Simulation summary

| crystal | case | theory | remark | result |
|---|---|---|---|---|
| bare α-quartz SiO2(0001), closed by siloxane bridges | band of the antisymmetric deformation of CH3 bonded to N (4 modes per cell) at the reacting site after the step SiMe3(NMe2) → SiMe3* + NMe2*, 1.4 nm² cell | PBEsol | not checked against measurements; the product may have lower forms | infrared intensity per cell for polarization perpendicular to the surface 13 km/mol |
| clean Si(001)-2×1 | band of the bend of GeH bonded to three Si (2 modes per cell) at the reacting site after the step SnH4(g) → SnH3* + H* (at neighbouring atoms of two dimers in one row (bare Ge and bare Ge)), 2.4 nm² cell | PBEsol | not checked against measurements; the product may have lower forms; rough, from few k-points | integrated IR absorption intensity per cell, summed over both in-plane polarisations 410 km/mol |
| β-Si3N4(10-10) (NH2: 4.5 nm⁻², NH: 4.5 nm⁻²) | band of the Si-N stretch of NH2 bonded to Si (2 modes per cell) at the reacting site after the step N-H* + HfCl4 → N-HfCl3* + HCl, 1.3 nm² supercell | rev-vdW-DF2 | not checked against measurements; the product may have lower forms | infrared intensity per cell for polarization perpendicular to the surface 5.0 km/mol |
| a-InGaZnO4 surface at a coverage of 6.9 OH/nm² | band of the bend of OH bonded to In and Zn (the higher in wavenumber of 2 such; one mode per cell) at the reacting site after the step O-H* + O-AlMe2* → (O)2AlMe* + CH4 (earlier: AlMe3 monomer binds at O-H and loses Me as CH4), 1.2 nm² supercell | PBEsol | not checked against measurements; one small patch, and a learned potential made the glass; another conformer than in r2SCAN+rVV10; the product may have lower forms | infrared intensity per cell for polarization perpendicular to the surface 1.5 km/mol |